Calculations on a surface O atom (bonded to Si; 4.1 Å below the adsorbate-free surface's top heavy atom) beside intact adsorbed OH on amorphous SiO$_{2}$ surface at a coverage of 4.1 Si-CH$_{3}$ groups per nm² (θ = 0.69 nm⁻²) with r²SCAN on r²SCAN+rVV10 geometries (remark: one small patch, and a learned potential made the glass; at best metastable, as a reacted form is lower; a bond of the surface opens; less sure, as electrons probably drifted into a level that the hole pulls down) yield a Bader atomic charge q(O) in the core-hole final state, hole charge counted of -0.69 e and a local spin moment of O in the presence of the core hole of 0.16 μ_B.
With r²SCAN, we obtain for an In–Mg defect pair (InGa–MgGa) in beta-Ga$_{2}$O$_{3}$ [C2/m] (-1 charge state, on the gallium site with 6 oxygen neighbors between 1.94 and 2.07 Å) a net Bader charge of one oxygen atom located 3.2 Å from the centre of the defect of -1.34 e, a q$_{Bader}$(O) averaged over 2 atoms 3.3 Å from the defect center of -1.33 e, a net Bader charge of one oxygen atom located 3.4 Å from the centre of the defect of -1.30 e, a net Bader charge of one gallium atom located 4.0 Å from the centre of the defect of 1.99 e and a net Bader charge of one gallium atom located 4.1 Å from the centre of the defect of 2.00 e.
With r²SCAN on r²SCAN+rVV10 geometries, we obtain for an O atom (bonded to S; accepting an H bond from O) of intact adsorbed SO2 on amorphous HfO$_{2}$ with a surface OH density of 6.7 nm⁻² (θ = 0.84 nm⁻²) (remark: one small patch, and a learned potential made the glass) a ground-state partial charge on O from Bader analysis of -1.32 e, a Bader atomic charge q(O) in the core-hole final state, hole charge counted of -0.75 e and a Bader electron gain ΔN of the adsorbate in response to core ionization (overestimates the transferred charge) of 0.31.
Calculations on a surface O atom (bonded to 2 Zn, and to Sn of the adsorbate; 0.2 Å above the adsorbate-free surface's top heavy atom) beside the adsorbed product of the step O-H* + SnMe(NMe2)3 → O-SnMe(NMe2)2* + HNMe2 on hydroxylated (0001) surface of wurtzite ZnO with 5.6 bridging OH groups per nm² (θ = 0.92 nm⁻²) with r²SCAN on r²SCAN+rVV10 geometries (remark: the slab has an unscreened polarization field; the product may have lower forms) yield a ground-state partial charge on O from Bader analysis of -1.27 e and a Bader atomic charge q(O) in the core-hole final state, hole charge counted of -0.80 e.
With r²SCAN, we obtain for a substitutional Os impurity at the Ge site (OsGe) in rutile GeO$_{2}$ (charge +2, atom: O with 1 Os at 1.87 Å and 2 Ge at 1.98 Å, 1.9 Å from the defect) a ground-state q$_{Bader}$(O) of -1.08 e and a Bader charge difference Δq of O (defective minus pristine crystal) of 0.21 e.
With r²SCAN, we obtain for a substitutional Rh impurity at the Zr site (RhZr) in monoclinic ZrO$_{2}$ [P2$_{1}$/c] (net charge -3 e) a net Bader charge of one oxygen atom located 2.0 Å from the center of the defect, for the lower-valued of 2 kinds of site there of -1.27 e, a partial charge q from Bader analysis of one O atom 2.0 Å away from the defect center, the higher in signed value of 2 types there of -1.19 e, a q$_{Bader}$(O) averaged over 2 atoms 2.1 Å from the defect center of -1.25 e, a net Bader charge of one zirconium atom located 2.7 Å from the centre of the defect of 2.55 e, a net Bader charge of one zirconium atom located 3.0 Å from the centre of the defect of 2.60 e and a mean Bader charge on the 2 O atoms in the lower-valued of 2 groups at 3.1 Å from the defect centre of -1.29 e.